{"compound": "NiSbTe", "space_group": "Pmn2_1, No. 31", "method": "HSEsol", "volume [Å³ per atom]": 21}
{"compound": "InGaAl4P6", "space_group": "P3m1, No. 156", "method": "DFT (PBEsol)", "lowest optical phonon at the zone centre (negative if imaginary) [cm⁻¹]": 43.82}
{"compound": "K3RbAg2Sb2", "space_group": "Pm, No. 6", "method": "DFT (PBEsol)", "remark": "doubtful", "static dielectric constant": 12}
{"compound": "Mn3SnGe2", "space_group": "P6/mmm, No. 191", "method": "HSE12s", "remark": "doubtful: it relaxed to a cell whose proportions differ from the given one's by over 8%", "volume [Å³ per atom]": 21}
{"compound": "ordered Ge0.25Si0.75", "space_group": "R-3, No. 148", "system": "+0.5% uniaxial deformation along [0001]", "method": "r2SCAN meta-GGA", "mean transverse strain [%]": -0.097}
{"compound": "AcLuO3", "space_group": "Cm, No. 8", "method": "r2SCAN meta-GGA", "remark": "doubtful: the cell's symmetry or starting geometry may have kept it from a lower structure", "highest zone-centre vibration of the computed cell [cm⁻¹]": 557.1, "energy of mixing from Ac2O3 and Lu2O3 in the P-3m1 structure [meV/atom]": 100.4}
{"compound": "YInS3", "space_group": "Cmc2_1, No. 36", "method": "PET-OMat-S+D3(BJ) (machine-learned potential)", "bulk modulus [GPa]": 37}
{"compound": "Ni2Ge", "space_group": "P63/mmc", "system": "+0.5% biaxial strain in the (11-20) plane", "method": "PET-OMat-S (machine-learned potential)", "energy relative to the unstrained cell [meV/atom]": 0.393, "mean in-plane stress, positive in tension [GPa]": 1.032}
{"compound": "Al2C", "space_group": "P-3m1, No. 164", "method": "HSE06 hybrid DFT", "volume [Å³ per atom]": 15}
{"compound": "Hf3TiCN2", "space_group": "I4mm, No. 107", "method": "DFT (PBEsol)", "lowest optical phonon at the zone centre (negative if imaginary) [cm⁻¹]": 135.8, "resistivity from phonons at 300 K (in the basal plane) [μΩ cm]": 36.23, "resistivity from phonons at 300 K (along c) [μΩ cm]": 35.99, "electron-phonon coupling constant λ": 0.645, "electrons' mean free path at 300 K [nm]": 3.330}
{"compound": "Li2CdSnTe4", "space_group": "I-42m, No. 121", "method": "SOGGA11", "volume [Å³ per atom]": 34}
{"compound": "La2Rh3Ge", "space_group": "R-3m, No. 166", "system": "-1.5% isotropic strain within the (0001) plane", "method": "vdW-DF3-opt2", "calculated band gap [eV]": 0.0}